Simulation summary

| formula | space group | functional | result |
|---|---|---|---|
| Br8 Fe2 Os1 | C2/m | r2SCAN+U+rVV10 | mean Bader effective charge Q_B of Fe 1.18 e; mean Bader effective charge Q_B of Os 1.10 e; mean Bader effective charge Q_B of Br -0.43 e |
| rutile MoO2 | P42/mnm | r2SCAN+U | mean Bader effective charge Q_B of Mo 2.37 e; mean Bader effective charge Q_B of O -1.18 e |
| Ba1 Ge1 Li2 Te4 | I-42m | r2SCAN+rVV10 | mean Bader effective charge Q_B of Li 0.89 e; mean Bader effective charge Q_B of Ba 1.43 e; mean Bader effective charge Q_B of Ge 0.49 e; mean Bader effective charge Q_B of Te -0.92 e |
| Al3 Cu1 Pd4 | P4/mmm | DFT (r2SCAN) | mean Bader effective charge Q_B of Pd -1.45 e; mean Bader effective charge Q_B of Cu 0.16 e; mean Bader effective charge Q_B of Al 1.87 e |
| Pt1 Rh2 V1 | Ama2 | DFT (r2SCAN) | mean Bader effective charge Q_B of V 1.34 e; mean Bader effective charge Q_B of Rh -0.33 e; mean Bader effective charge Q_B of Pt -0.69 e |
| C1 Co2 In1 Ni1 | P4/mmm | DFT (r2SCAN) | mean Bader effective charge Q_B of Co 0.26 e; mean Bader effective charge Q_B of Ni 0.14 e; mean Bader effective charge Q_B of In 0.52 e; mean Bader effective charge Q_B of C -1.20 e |
| HfMnZn11 | C2/m | DFT (r2SCAN) | mean Bader effective charge Q_B of Hf 1.47 e; mean Bader effective charge Q_B of Mn 0.28 e; mean Bader effective charge Q_B of Zn -0.16 e |
| Ba1 H7 Ta1 | P21 | DFT (r2SCAN) | mean Bader effective charge Q_B of Ba 1.53 e; mean Bader effective charge Q_B of Ta 2.03 e; mean Bader effective charge Q_B of H -0.51 e |
| La3YPt8 | R3m | DFT (r2SCAN) | mean Bader effective charge Q_B of La 1.52 e; mean Bader effective charge Q_B of Y 1.77 e; mean Bader effective charge Q_B of Pt -0.79 e |
| Co1 P2 | P21/c | DFT (r2SCAN) | mean Bader effective charge Q_B of Co 0.19 e; mean Bader effective charge Q_B of P -0.10 e |
| Pd2 Y3 Zn9 | Immm | DFT (r2SCAN) | mean Bader effective charge Q_B of Y 1.67 e; mean Bader effective charge Q_B of Pd -0.91 e; mean Bader effective charge Q_B of Zn -0.35 e |
| Ge2 Lu1 Ni1 | Immm | DFT (r2SCAN) | mean Bader effective charge Q_B of Lu 1.65 e; mean Bader effective charge Q_B of Ni -0.60 e; mean Bader effective charge Q_B of Ge -0.53 e |